- beta-N$_4$Si$_3$, silicon–nitrogen divacancy (V$_{Si}$–V$_{N}$), charge +1, spin 1, on the N site with 3 Si at a mean 1.73 Å, about C1 symmetry, nucleus: N with 2 Si at 1.69 to 1.70 Å, with the most spin: r2SCAN on HSE06 geometries quadrupolar coupling constant C$_Q$ for nitrogen-14 4.71 MHz, Voronoi spin population of the atom 0.762 electrons